First-principles data

Within HSE06 on r²SCAN geometries, a Ga atom (bonded to 4 O; 3.86 Å from the defect) at an O vacancy (charge +2; the missing O was bonded to 1 In and 2 Zn; nearest metals Zn at 2.0 Å, In at 2.2 Å, Zn at 2.4 Å, Ga at 2.7 Å and Ga at 2.7 Å) in InGaZnO₄ in the amorphous state (remark: such values missed their lab check; a learned potential made the glass) is found to have a ⁷¹Ga quadrupolar coupling constant C_Q of 11.1 MHz.